Calculated properties

Within HSE06, magnesium boronitride (space group P6_3/mmc, #194) is found to have a calculated widest gap in the density of states around EF of 2.513 eV and a calculated energy gap between occupied and unoccupied states of 2.513 eV.
Ni5Pd3 (space group Cmmm, #65) was studied in r²SCAN, where its calculated E_gap equals 0.00 eV.
CsBC2F8 (space group P2_1/m, #11) was studied in HSE06, where its minimum atomic pair distance r_min equals 1.361 Å.
SnIrTiNa (space group F-43m, #216) was studied in r2SCANh, where its photon energy at which the absorption coefficient reaches 10 μm⁻¹ equals 2.267 eV, its optical reflectance for 589 nm light equals 46.79 %, its n(589 nm) equals 5.330, its 589 nm extinction coefficient equals 0.022, its n(193 nm) equals 1.526 and its 193 nm extinction coefficient equals 2.099.
Within vdW-DF2, BiPt6Mg (space group P4/mmm, #123) is found to have a D(E) averaged from about 0.4 eV below to about 0.4 eV above EF of 0.541 states/eV per atom.
A neutral Bi vacancy in CsBiO2 (space group C2/c) (32-atom cell) was studied in HISS, where its calculated widest gap in the density of states around EF equals 1.917 eV, its calculated energy gap between occupied and unoccupied states equals 1.917 eV, its total magnetic moment per cell equals 1 μ_B and its maximum atom-resolved spin moment equals 0.356 μ_B.
A neutral Sn-site vacancy (V_Sn) (next to 6 Co) in Sn2CuCo (space group P-6m2, #187) (32-atom simulation cell, with respect to the elemental phases) was studied in AM05 (remark: doubtful: it includes the strain energy of another functional's geometry), where its E_form equals 3.60 eV.
Within HSE06, a (010)-oriented BiSrO2Cl surface (space group P2_1/m, #11) (4.2 Å thick layer) is found to have an average nearest-neighbor distance of 2.289 Å, a vertical distance between the film's topmost and bottommost nuclei of 2.352 Å and a minimum atomic pair distance r_min of 2.025 Å.